## orthorhombic Tl4SeI2 (space group Pbam, No. 55), (201) face
r2SCAN+rVV10 results
surface energy per unit area: 0.22 J m⁻²

## orthorhombic KGaH4 (potassium gallium hydride) (space group Pnma, No. 62), (211) face
DFT (r2SCAN) results
surface energy per unit area: 0.16 J m⁻²

## tetragonal FePd4 (space group I4/m, No. 87), (121) face
DFT (r2SCAN) results
surface energy per unit area: 1.52 J m⁻²

## tetragonal SrReO4 (space group I41/a, No. 88), (101) face
DFT (r2SCAN) results
surface energy per unit area: 0.77 J m⁻²